With optB88-vdW//rev-vdW-DF2, we obtain for the reaction Ru(acac)2(CO)2* → Ru(acac)(CO)2* + acac* on Al-terminated RuAl(100) precovered with 1.9 acac per nm² (1.61 nm² cell, acac: acetylacetonate) (remark: the same calculation in rev-vdW-DF2 missed its lab check on clean surfaces' barriers; the barrier may be far too high, as the path may not begin at the reactant's lowest pose; the clean surface was searched harder than the layer; it binds differently on the clean surface) a TS energy shift, covered minus clean surface, gas-referenced of 0.92 eV. With detailed balance with unit sticking on r²SCAN+rVV10//rev-vdW-DF2, we obtain for BH2OC(CH3)(CHC(CH3)(O)) adsorbed on the Ir(100) surface (remark: the same calculation in rev-vdW-DF2 missed its lab check on binding energies; a bond is so stretched that an adsorbate may be little more than its pieces; a lower, chelated state may have been missed; some starts fell apart, so it may be short-lived) a desorption rate constant at 200 °C, log10(k/s⁻¹) of -12.7, a desorption rate constant at 300 °C, log10(k/s⁻¹) of -7.2 and a desorption rate constant at 400 °C, log10(k/s⁻¹) of -3.3. With r²SCAN molecular dynamics, we obtain for the recoil ejection of SiBr from the surface of (2×1)-reconstructed silicon (100) surface with one bromine atom bonded to each dimer atom (single 17.36 eV recoil event, entire SiBr fragment knocked perpendicularly away from the surface, initially held by 3 Si–Si bonds with its Si atom 2.10 Å lower than the highest atom, lateral cell area 1.18 nm², 0 K) a net restoring force F acting on the recoiling SiBr at 77.09 fs of 0.88 eV/Å, a net restoring force F acting on the recoiling SiBr at 90.5 fs of 0.45 eV/Å and a net restoring force F acting on the recoiling SiBr at 103.54 fs of 0.21 eV/Å. With harmonic transition-state theory on optB88-vdW//rev-vdW-DF2, we obtain for the RhCl(CO)2 + H → Rh(CO)2 + HCl reaction with all species adsorbed on Rh(100) (remark: the same calculation in rev-vdW-DF2 missed its lab check on barriers; close to its periodic image, so may depend on the cell's size; the path's real top is probably higher; only an estimate, as no saddle converged; a reactant or product has no intact minimum) a 200 °C forward rate constant per site at unit coverages, log10(k/s⁻¹) of -1.9, a 300 °C forward rate constant per site at unit coverages, log10(k/s⁻¹) of 1.0 and a 400 °C forward rate constant per site at unit coverages, log10(k/s⁻¹) of 3.0.